DFT results

compound  symmetry  functional  result
tetragonal Mg5Ag4Al  P4/mmm  r²SCAN  interband ε_2 at 0.5 eV 62; interband ε_2 at 0.75 eV 33; interband ε_2 at 1 eV 25; interband ε_2 at 1.25 eV 39; interband ε_2 at 1.5 eV 33; interband ε_2 at 2 eV 17
tetragonal Ca2Pd2AgIn5  P4/mbm  r²SCAN  interband ε_2 at 3 eV 6.8; interband ε_2 at 5 eV 5.2
orthorhombic Ti2WSi6  C222  r²SCAN  interband ε_2 at 3 eV 19; interband ε_2 at 5 eV 23
rhombohedral Pd3Zn2Al2  R-3m  r²SCAN  interband ε_2 at 3 eV 4.6; interband ε_2 at 5 eV 6.8
orthorhombic Y3ScAu2  Pmc21  r²SCAN  interband ε_2 at 3 eV 9.6; interband ε_2 at 5 eV 5.7
tetragonal YTi2Ni9  P4/mmm  r²SCAN  interband ε_2 at 0.5 eV 7.6; interband ε_2 at 0.75 eV 9.8; interband ε_2 at 1 eV 23; interband ε_2 at 1.25 eV 44; interband ε_2 at 1.5 eV 43; interband ε_2 at 2 eV 41
tetragonal FeCoAl2  I4/mmm  r²SCAN  interband ε_2 at 0.5 eV 14; interband ε_2 at 0.75 eV 19; interband ε_2 at 1 eV 23; interband ε_2 at 1.25 eV 32; interband ε_2 at 1.5 eV 26; interband ε_2 at 2 eV 20
CrFeB2  Pmc21  r²SCAN  interband ε_2 at 0.5 eV 36; interband ε_2 at 0.75 eV 43; interband ε_2 at 1 eV 40; interband ε_2 at 1.25 eV 37; interband ε_2 at 1.5 eV 30; interband ε_2 at 2 eV 24
orthorhombic Zr6NbAu5  Cmmm  r²SCAN  interband ε_2 at 0.5 eV 104; interband ε_2 at 0.75 eV 49; interband ε_2 at 1 eV 35; interband ε_2 at 1.25 eV 33; interband ε_2 at 1.5 eV 24; interband ε_2 at 2 eV 16
orthorhombic Y4SnSe2S  Imma  r²SCAN+rVV10  interband ε_2 at 3 eV 7.9; interband ε_2 at 5 eV 6.8
orthorhombic Ba3YTe4  Cmmm  r²SCAN+rVV10  interband ε_2 at 0.5 eV 0.56; interband ε_2 at 0.75 eV 1.5; interband ε_2 at 1 eV 0.69; interband ε_2 at 1.25 eV 0.50; interband ε_2 at 1.5 eV 0.57; interband ε_2 at 2 eV 0.27
YAg5Ga7  Imm2  r²SCAN  interband ε_2 at 3 eV 14; interband ε_2 at 5 eV 4.4
Hf3RuGa3  Cmcm  r²SCAN  interband ε_2 at 0.5 eV 72; interband ε_2 at 0.75 eV 45; interband ε_2 at 1 eV 31; interband ε_2 at 1.25 eV 25; interband ε_2 at 1.5 eV 22; interband ε_2 at 2 eV 17
cubic CuNi2Se4  Fd-3m  r²SCAN  interband ε_2 at 0.5 eV 65; interband ε_2 at 0.75 eV 29; interband ε_2 at 1 eV 26; interband ε_2 at 1.25 eV 20; interband ε_2 at 1.5 eV 17; interband ε_2 at 2 eV 16
Sr3Ni4Zn4  I-43m  r²SCAN  interband ε_2 at 0.5 eV 82; interband ε_2 at 0.75 eV 36; interband ε_2 at 1 eV 37; interband ε_2 at 1.25 eV 22; interband ε_2 at 1.5 eV 20; interband ε_2 at 2 eV 11
tetragonal Ca5Au2Zn  I4/mcm  r²SCAN  interband ε_2 at 0.5 eV 83; interband ε_2 at 0.75 eV 45; interband ε_2 at 1 eV 35; interband ε_2 at 1.25 eV 27; interband ε_2 at 1.5 eV 16; interband ε_2 at 2 eV 9.8